Calculated properties

H_i in a melt-quenched a-InGaZnO4 model, dT/dt = -3 K/ps during the quench, EF = EC, 32 sampled sites capable of trapping electrons by DD-PBE0 (remark: a learned potential made the glass) → site fraction with stable q = +1 100 %
O vacancy occupied by a single H atom in amorphous In-Ga-Zn-O (In:Ga:Zn = 3:1:1), EF = EC, 20 sampled sites capable of trapping electrons by DD-PBE0 (remark: a learned potential made the glass; not checked against measurements) → site fraction with stable q = +1 100 %
an O vacancy holding one H in amorphous Ga-Zn oxide (Ga:Zn = 1:1), 24 sampled sites that can trap electrons, Fermi level at the conduction band minimum by r²SCAN (remark: a learned potential made the glass; not checked against measurements) → site fraction with stable q = +1 96 %, site fraction with stable q = -1 4 %
interstitial H in amorphous In-Zn oxide (In:Zn = 5:1), 25 sampled sites that can trap electrons, Fermi level at the conduction band minimum by HSE06 (relaxed in HSE06) (remark: a learned potential made the glass) → site fraction with stable q = +1 100 %
H interstitial in amorphous In-Zn-O (In:Zn = 1:2), EF = EC, 26 sampled sites capable of trapping electrons by HSE06 (relaxed in HSE06) (remark: a learned potential made the glass) → site fraction with stable q = +1 100 %
hydrogen interstitial (H_i) in a-In-Ga-Zn-O with In:Ga:Zn = 5:1:3, EF = EC, 24 sampled sites capable of trapping electrons by r²SCAN (remark: a learned potential made the glass) → site fraction with stable q = +1 100 %
O vacancy occupied by a single H atom in amorphous In-Ga-Zn-O (In:Ga:Zn = 1:3:6), EF = EC, 24 sampled sites capable of trapping electrons by DD-PBE0 (remark: a learned potential made the glass; not checked against measurements) → site fraction with stable q = +1 62 %, site fraction with stable q = -1 38 %
H-occupied O vacancy in amorphous Ga-Zn oxide with Ga:Zn = 1:2, EF = EC, 21 sampled sites capable of trapping electrons by HISS (remark: a learned potential made the glass; not checked against measurements) → site fraction with stable q = +1 62 %, site fraction with stable q = -1 38 %